First-principles data

r²SCAN run on Ga4CuPt3Sr2 (P-4m2) finished: Vzz at the Sr nucleus = 2.22 ×10²¹ V/m², EFG asymmetry parameter η at the Sr site = 0.51, Sr quadrupolar coupling constant CQ (absolute value) = 16.4 MHz, max. NQR freq. (Sr) = 2.67 MHz, Vzz at the Cu nucleus = 3.90 ×10²¹ V/m², EFG asymmetry parameter η at the Cu site = 0.00
r²SCAN run on CuScSi2 (Cmcm) finished: ρλ along the worst axis = 55.7 ×10⁻¹⁶ Ω m²
r2SCAN+rVV10 run on SnY3Se2 (Immm) finished: density of states at the Fermi level with spin-orbit coupling = 0.30 per eV per atom
r²SCAN run on Pb2HIO6 (P1) finished: number of 5p electrons per iodine atom in filled states = 1.5, occupied I 5p band center relative to the valence band maximum = -5.86 eV, number of 2p electrons per oxygen atom in filled states = 4.9, occupied O 2p band center relative to the valence band maximum = -2.38 eV
r²SCAN run on Ir2Ni4NbTa (Amm2), 193Ir Mössbauer spectrum finished: δ(Ir) relative to metallic Ir = 1.34 mm/s
r²SCAN run on NiNbTaP (P2_1/m) finished: density of states at the Fermi level = 0.48 per eV per atom
r2SCAN shifted to the HSE06 gap run on TlLiSeO4 (P6_3) finished: n(0) = 1.78, ε∞ = 3.18, optical constant n at 589 nm = 1.82, long-wavelength Δn = 0.004, birefringence Δn at 589 nm = 0.004, Abbe number Vd = 34
r²SCAN run on Cu4Hf3Si6 (I4/mmm) finished: CIELAB lightness = 79, CIELAB red-green coordinate a* = 0.00, b* value = 5, chroma (C*ab) = 5
r²SCAN run on Ni6GaSb (P4/mmm) finished: ρλ along the worst axis = 51.3 ×10⁻¹⁶ Ω m²
r2SCAN+U run on nickel orthoborate (Pnnm) finished: m*_DOS (electrons) = 20 mₑ, 300 K effective density of conduction-band states NC = 2.3e+21 cm⁻³, energy distance to the next-lowest conduction band with the same spin orientation = 0.00 eV, mh* = 4.4 mₑ, valence band DOS mass = 4.2 mₑ, VB effective density of states at room temperature = 2.1e+20 cm⁻³
r²SCAN run on Ta2Ru3Sn2 (R3m) finished: in-plane (ab) electron effective mass = 0.38 mₑ, electron effective mass along [001] = 0.29 mₑ
r2SCAN+rVV10 run on GaCuIBr3 (P1) finished: splitting of the top two valence bands = 0.01 eV
r2SCAN+rVV10 run on NiGePoO (P4/nmm) finished: absolute local spin moment on Ni including SOC = 0.24 μB, total spin magnetization with SOC = 0.26 μB per formula unit
r²SCAN run on diindium triselenide (Cc) finished: bandgap (r2SCAN, SOC not included) = 1.04 eV; vs expt.: In2Se3 (α): band gap 1.35 eV
r2SCAN+U run on WCrO4 (P2_1/c) finished: mean Bader atomic volume of chromium = 7.8 Å3, mean Bader atomic volume of tungsten = 9.7 Å3, mean Bader atomic volume of oxygen = 11.7 Å3
r²SCAN run on In3CuSc3Si2 (P-62m) finished: interband ε2 at 0.5 eV = 22, interband ε2 at 0.75 eV = 23, interband ε2 at 1 eV = 27, interband ε2 at 1.25 eV = 38, interband ε2 at 1.5 eV = 29, interband ε2 at 2 eV = 23